HSE06 band edges on the r2SCAN+rVV10 line-up run on shorted MFM stack of RuAl(110)/o-Hf0.5Zr0.5O2(001) (Pca21)/RuAl(110), 8 cation planes thick, ordered alloy, CsCl-type RuAl strained to the film, abrupt single-domain model, polarization referenced to cubic fluorite, 1/2 N added per outermost cation at the top interface, P pointing away from the top interface (remark: this method missed its lab check) finished: electron barrier (interface that the polarization points away from) = 2.18 eV, electron barrier (interface that the polarization points toward) = 2.11 eV, hole barrier (interface that the polarization points away from) = 3.60 eV, hole barrier (interface that the polarization points toward) = 3.67 eV
HSE06 on r2SCAN geometries run on am-Ga2O3, Ga atom (bonded to 4 O; 3.52 Å from the defect) at interstitial H (charge -1; as a hydroxyl; nearest metals Ga at 2.4 Å, Ga at 2.6 Å, Ga at 2.6 Å, Ga at 2.7 Å and Ga at 2.8 Å) (remark: such values missed their lab check; a learned potential made the glass; metals trap two of the electrons; includes a lasting rearrangement of the glass) finished: quadrupole coupling C_Q of ⁷¹Ga = -18.6 MHz
r2SCAN+rVV10//rev-vdW-DF2 run on reaction Ti(Cp)* + H* → Ti* + CpH* on Si/Ti-terminated C54-TiSi2(131) (axes a < b < c) (remark: the same calculation in rev-vdW-DF2 missed its lab check; only an estimate, as no saddle converged) finished: activation barrier from the separately adsorbed reactants = 2.77 eV
DFT (r2SCAN) run on rutile germanium oxide (P42/mnm, No. 136), Br_i diffusion, path: the lowest for long-range travel along one line, charge +1 (remark: not checked against measurements) finished: lowest principal value of the saddle's elastic dipole less the ground state's orientation average (positive if it expands the crystal) = -12.7 eV, middle principal value of the saddle's elastic dipole less the ground state's orientation average (positive if it expands the crystal) = -0.9 eV, highest principal value of the saddle's elastic dipole less the ground state's orientation average (positive if it expands the crystal) = 8.9 eV
rev-vdW-DF2 run on Ru(acac)3* -> Ru(acac)2* + acac* on Ru(10-15), CO precoverage 5.9 per nm², 1.69 nm² cell, acac: acetylacetonate finished: Ru-O distance in the transition state (breaking bond) = 2.80 Å, magnitude of the transition state's imaginary frequency (rigid slab) = 67 cm-1, net Bader charge on the adsorbate in the transition state = -1.01 e, zero-point correction to the forward barrier = 0.02 eV
PBEsol on HSE06 geometries run on baddeleyite-type hafnium dioxide, pair made of a Nb dopant on a Hf site and a Zr dopant on a Hf site (Nb_Hf–Zr_Hf), charge 0, spin 1/2, about C1 symmetry, nucleus: O with 1 Nb at 2.00 Å and 2 Hf at 2.07 to 2.13 Å, 2.0 Å from the atom with the most spin finished: isotropic ¹⁷O hyperfine coupling a = 4.21 MHz, axial ¹⁷O hyperfine coupling b (A∥ = a + 2b) = -3.54 MHz, net spin on the atom (in its Voronoi cell) = 0.031 electrons
r2SCAN with semicore states run on non-crystalline In–Ga–Zn oxide with [In]:[Ga]:[Zn] = 1:2:1, Ga atom (bonded to 4 O at 1.83 to 1.88 Å) (the lower in coupling of 2 such), pristine, quenched model 6 (remark: such values missed their lab check; a learned potential made the glass) finished: quadrupole coupling C_Q of ⁷¹Ga = -10.8 MHz
rev-vdW-DF2 with spin-orbit coupling run on a 6-layer stack of BN in Ab Bc Ca Ab Ca Ab stacking, sites lettered from the bottom, anions in capitals (remark: not checked against measurements) finished: mean electrostatic potential at layer 2's atoms minus layer 1's (from the bottom) = 163.0 mV, mean electrostatic potential at layer 3's atoms minus layer 2's (from the bottom) = 143.2 mV, mean electrostatic potential at layer 4's atoms minus layer 3's (from the bottom) = 135.9 mV, mean electrostatic potential at layer 5's atoms minus layer 4's (from the bottom) = -132.0 mV, mean electrostatic potential at layer 6's atoms minus layer 5's (from the bottom) = 102.8 mV
DFT (r2SCAN) run on hexagonal vanadium disilicide (P6222, No. 180), C40-type structure, fully relaxed shear deformation in the (0001)[01-10] system finished: stiffness of the softest long-wavelength acoustic wave (at 21% shear strain) = 6.2 GPa
RPBE run on diffusion of O along the Σ9 (114)[1-10] symmetric tilt grain boundary of fcc Au (remark: the same calculation in r2SCAN missed its lab check) finished: segregation energy from its most stable site in bulk Au (negative if bound) = -0.34 eV
PBEsol on r2SCAN geometries run on NiAl (Pm-3m), Ir on Ni's site (remark: not checked against measurements) finished: solution energy (against bulk Ir and bulk Ni) = -0.31 eV
hybrid DFT (HSE06) run on rutile titanium(IV) oxide (P42/mnm, No. 136), Fe dopant on a Ti site (Fe_Ti), N↑ − N↓ equivalent to 5 μB at q = -1 and 4 μB at q = -2 (remark: the carrier changes its orbital on the way; depends on the cell's size; the host also self-traps holes; such barriers missed their lab check, and real ones can be far lower) finished: classical capture barrier from the configuration-coordinate curves (hole capture at charge -2) = 0.99 eV, Marcus capture barrier (hole capture at charge -2) = 0.90 eV
DFT (PBEsol) run on rs-AlN with 25 cation% Ca and 25 cation% Ge, no applied stress, one SQS realization with cell contents Al24Ca12Ge12N48 (remark: the same calculation in HSE06 missed its lab check) finished: calculated band gap (counting any defect levels) = 1.7 eV
hybrid DFT (HSE06) run on monoclinic ZrO2 (P21/c), Nb on Zr's site next to Si on Zr's site, charge 0, spin 1/2, about C1 symmetry, nucleus: Zr with 7 O at 2.03 to 2.36 Å, 3.5 Å from the atom with the most spin (remark: hardly checked against measurements for such a metal; the isotropic part lacks core polarization) finished: axial ⁹¹Zr hyperfine coupling b (A∥ = a + 2b) = -0.56 MHz
HISS run on single absorbed water molecule (intact H₂O or 2 OH) in bulk amorphous Ga-Zn oxide, Ga:Zn = 1:1, averaged over void-adjacent sites, EF at the CBM, relative to H₂O(g) (remark: a learned potential made the glass; not checked against measurements, and a related check on crystals missed; without dispersion) finished: formation energy (charge 0, as two hydroxyls) = -0.85 eV, formation energy (charge 0, as a whole molecule) = -0.44 eV
LAK on r2SCAN geometries run on amorphous Ga-Zn mixed oxide with a molar Ga-to-Zn ratio of 1:5, O atom (bonded to 4 Zn; 3.28 Å from the defect) at interstitial H (charge -1; as a hydroxyl; nearest metals Zn at 2.5 Å, Zn at 2.5 Å, Zn at 2.6 Å, Zn at 2.6 Å and Zn at 2.9 Å) (remark: such values missed their lab check; a learned potential made the glass; it may ionize in a larger cell; metals trap two of the electrons, and in HSE06 such forms are almost never as stable as charge +1; includes a lasting rearrangement of the glass) finished: quadrupole coupling C_Q of ¹⁷O = 1.56 MHz
ωB97M-V/SMD//B3LYP-D4 run on transition state in the aqueous cleavage of the Zr-N bond of ZrF3-NH2 (a cluster model of the oxidised surface of a nitride of Zr) by OH⁻, 3 further explicit waters, etchant at 1 mol/L, hydrolysis; at this point: Zr-N breaks finished: Zr-N Wiberg bond order (bond to the leaving group) = 0.07, intrinsic atomic orbital charge on the central Zr = 1.84 e, intrinsic atomic orbital charge on the leaving N = -0.84 e
hybrid DFT (HSE06) run on 4H-carborundum, pair made of C on the Si site and a Sc dopant on a Si site (C_Si–Sc_Si), lowest-energy configuration for each charge state (remark: not checked against measurements) finished: relaxation volume (charge -1, Fermi level at the valence band top) = -0.4 Å³, relaxation volume (charge -1, Fermi level at the conduction band bottom) = -0.8 Å³, slope of the formation energy with tensile biaxial strain in the (001) plane (charge -1, Fermi level at the valence band top) = -22 meV/%, slope of the formation energy with tensile strain under uniaxial stress along [100] (charge -1, Fermi level at the valence band top, minimum over orientations) = -44 meV/%, slope of the formation energy with tensile strain under uniaxial stress along [100] (charge -1, Fermi level at the valence band top, maximum over orientations) = 15 meV/%
LAK on r2SCAN geometries run on amorphous In-Ga mixed oxide with a molar In-to-Ga ratio of 3:1, O atom (bonded to 3 In and 1 Ga; 3.72 Å from the defect) at interstitial H (charge -1; as a hydroxyl; nearest metals Ga at 2.3 Å, In at 2.6 Å, In at 2.8 Å, Ga at 3.0 Å and In at 3.3 Å) (remark: such values missed their lab check; a learned potential made the glass; the structure isn't a minimum in HSE06; it may ionize in a larger cell; metals trap two of the electrons, and in HSE06 such forms are almost never as stable as charge +1; includes a lasting rearrangement of the glass) finished: quadrupole coupling C_Q of ¹⁷O = -4.06 MHz
HSE06 on r2SCAN geometries run on amorphous In-Ga-Zn oxide (In:Ga:Zn = 2:1:2), O atom (bonded to 2 Ga and 1 Zn; 2.79 Å from the defect) at an O vacancy with one H 3.2 Å away (charge -1; as H on metal; the missing O was bonded to 1 In, 1 Ga and 2 Zn; the metals nearest to the vacant site are Ga at 1.5 Å, In at 1.9 Å, Zn at 2.2 Å, In at 3.0 Å and In at 3.6 Å) (remark: such values missed their lab check; a learned potential made the glass; metals trap two of the electrons, and in HSE06 such forms are almost never as stable as charge +1) finished: quadrupole coupling C_Q of ¹⁷O = 5.17 MHz
DFT (PBEsol) run on Al (Fm-3m), kink in the B step (close-packed, with a triangular microfacet) on the (111) surface, unreconstructed, from the vicinal (9 11 5) surface with kinks 7.1 Å apart and terraces 8.2 Å wide, for the Al atom with 10 neighbours within 3.41 Å finished: outward displacement from the bulk site (normal to the vicinal surface) = 0.18 Å, mean change in its bond lengths from the bulk = 0.8 %
rev-vdW-DF2 run on a bilayer of GaSe-type Ga2SeTe (Se-Ga-Ga-Te from the bottom) sliding from AbbA BaaB to AbbA CbbC stacking, sites lettered from the bottom, anions in capitals (remark: not checked against measurements; sensitive to the choice of valence shells) finished: interlayer binding energy (in AbbA CbbC stacking) = 15.95 meV/Å², sliding barrier (out of AbbA CbbC stacking) = 19.78 meV per unit cell, sliding barrier per area (out of AbbA CbbC stacking) = 1.467 meV/Å², sliding barrier (out of AbbA BaaB stacking) = 14.11 meV per unit cell, peak interlayer shear stress (out of AbbA CbbC stacking) = 325 MPa
DFT (r2SCAN) run on amorphous In-Ga oxide (In:Ga = 1:1), O atom (bonded to 3 Ga; 3.34 Å from the defect) at an O vacancy (charge 0; the missing O was bonded to 1 In and 2 Ga; nearest metals In at 1.3 Å, Ga at 1.6 Å, In at 3.5 Å, Ga at 3.5 Å and Ga at 3.5 Å) (remark: such values missed their lab check; a learned potential made the glass; includes a lasting rearrangement of the glass) finished: quadrupole coupling C_Q of ¹⁷O = 5.03 MHz, field-gradient asymmetry η = 0.48
ωB97M-V/SMD//B3LYP-D4 run on the aqueous cleavage of the Si-O bond of Si(OH)3-OH by water, 2 further explicit waters, in pure water, associative path (remark: this method missed its lab check; the change with temperature is unreliable) finished: Gibbs energy barrier at 80 °C (largest rise from the reactants or any minimum reached first) = 108.7 kJ/mol, log10 of the Eyring rate per bond in s⁻¹ (80 °C, in pure water) = -3.2, Gibbs energy barrier at 160 °C (largest rise from the reactants or any minimum reached first) = 124.4 kJ/mol, log10 of the Eyring rate per bond in s⁻¹ (160 °C, in pure water) = -2.0
hybrid DFT (HSE06) run on luzonite Ga0.75Al0.25As (P-43m, No. 215), C dopant on an Al site (C_Al), ordered alloy (remark: a charge may not be stable; this method missed its lab check on levels) finished: zero phonon line (hole capture at charge 0) = 1.31 eV, relaxation energy (hole capture at charge 0) = 0.17 eV, mean phonon energy (hole capture at charge 0) = 26 meV, lower bound on the Huang Rhys factor (hole capture at charge 0) = 6.4, classical barrier to nonradiative capture (hole capture at charge 0) = 1.93 eV, emission peak if radiative (hole capture at charge 0) = 1.14 eV
DFT (r2SCAN) run on zinc-blende gallium monoarsenide, pair made of As on the Ga site and a C dopant on an As site (As_Ga–C_As), charge state -1 finished: Bader charge of As (one atom 1.0 Å from the defect's centre) = 0.45 e, Bader charge of Ga (one atom 2.5 Å from the defect's centre) = 0.81 e, Bader charge of Ga (mean over 2 atoms 2.6 Å from the defect's centre) = 0.81 e, Bader charge of As (one atom 3.2 Å from the defect's centre) = -0.55 e, Bader charge of As (mean over 2 atoms 3.4 Å from the defect's centre) = -0.57 e, Bader charge of As (mean over 5 atoms 4.0 Å from the defect's centre) = -0.68 e
r2SCAN + harmonic transition-state theory run on As–As bonded As dangling bond with two further Ga back-bonds, close to the Al2O3-on-As-terminated GaAs(001) interface, 1.6 Å into the GaAs from interface 2, the lower As-terminated (001) face of GaAs against Al2O3, total charge 0, reaction: As-H → H in one of that atom's back bonds (remark: one path at one site in one model; the bonds that change differ from those named; the reactants have a lower arrangement; only H's modes are counted; no tunnelling; not checked against measurements) finished: kinetic isotope effect on the forward rate, hydrogen over deuterium (at 125 °C) = 2.2, kinetic isotope effect on the forward rate, hydrogen over deuterium (at 400 °C) = 1.7
rev-vdW-DF2 run on reaction MoH2Cp2(g) + 16 N2H4(g) → Mo(s) + 10 HCN(g) + 22 NH3(g) (remark: this method missed its lab check, putting depositions too far uphill) finished: electronic reaction energy = -10.03 eV, reaction free energy with each gas at 1 bar (200 °C) = -22.72 eV, reaction free energy with each gas at 1 bar (300 °C) = -25.06 eV, reaction free energy with each gas at 1 bar (400 °C) = -27.41 eV
r2SCAN+rVV10 run on Q³ α-cristobalite SiO2(101) surface (4.9 SiOH nm⁻²), band of the bend of OH bonded to Si (mixed with the Si-O stretch of OH bonded to Si; motion of the slab's own bonds; the 3rd highest in wavenumber of 4 such; one mode per cell) at the reacting site after the step O-Ru(C5H5)* + HCOOH → O-Ru(O2CH)* + CpH (earlier: RuCp2 binds at O-H and loses Cp as CpH), cell area 1.6 nm² (remark: such values missed their lab check in r2SCAN+rVV10; the product may have lower forms) finished: harmonic wavenumber = 926 cm-1
DFT (r2SCAN) run on β-trisilicon tetranitride, pair made of a C dopant on a N site and a C dopant on a Si site (C_N–C_Si), lowest-energy configuration for each charge state (remark: not checked against measurements) finished: relaxation volume (charge -3, Fermi level at the valence band top) = 5.2 Å³, relaxation volume (charge -3, Fermi level at the conduction band bottom) = -1.7 Å³, slope of the formation energy with tensile biaxial strain in the (001) plane (charge -3, Fermi level at the valence band top) = -81 meV/%, slope of the formation energy with tensile strain under uniaxial stress along [100] (charge -3, Fermi level at the valence band top, minimum over orientations) = -105 meV/%, slope of the formation energy with tensile strain under uniaxial stress along [100] (charge -3, Fermi level at the valence band top, maximum over orientations) = 67 meV/%
DFT (r2SCAN) run on diamond-cubic germanium (Fd-3m, No. 227), pair made of substitutional Al and interstitial H (Al_Ge–H_i), at the measured lattice, charge 0, Cs symmetry, atom: the defect's Al, with 1 H and 3 Ge as neighbours (remark: the cell may be too small) finished: on-site force constant (stiffest axis, with all other atoms held) = 13.1 eV/Å², on-site force constant (middle axis, with all other atoms held) = 13.1 eV/Å², on-site force constant (softest axis, with all other atoms held) = 8.05 eV/Å²
DFT (r2SCAN) run on nitrogen on the oxygen site near the interface of SiO2 on polar-face GaN, 1.3 Å from the Ga-face GaN (0001) interface (interface 1) into the amorphous SiO2, bonded to 1 Ga + 1 Si (remark: one site in one model; shallow levels aren't counted; includes a wider rearrangement of the stack) finished: stable charge with the Fermi level at the VBM of GaN = 3 e, stable charge with the Fermi level at the CBM of GaN = -1 e